DFT results

compound & space group & functional & result \\
\hline
VSb₄ & C2/c & PET-OMat-S (machine-learned potential) & volume 27.3 Å³ per atom \\
LiZn₂GaSe₄ & I4̄2m & HSE06 & lowest optical phonon at the zone centre (negative if imaginary) 76.05 cm⁻¹ \\